Calculated properties

## GaInNa2Te4 (space group I-4)
PET-OMAD-S (machine-learned potential) results
remark: without LO-TO splitting
highest Γ-point phonon frequency: 207 cm⁻¹

## AlInSe2Te (space group Cm), biaxially strained by +1.6% in the (001) plane
r2SCAN+D3(BJ) results
remark: without LO-TO splitting
highest Γ-point phonon frequency: 312 cm⁻¹

## MgBa3O (space group Pm-3m), biaxially strained by -1% in the (001) plane
DFT-PBEsol results
remark: without LO-TO splitting
highest Γ-point phonon frequency: 141 cm⁻¹

## Cr3Si (space group Fm-3m), on the lattice of Co3Si
DFT-PBEsol results
remark: without LO-TO splitting
highest Γ-point phonon frequency: 440 cm⁻¹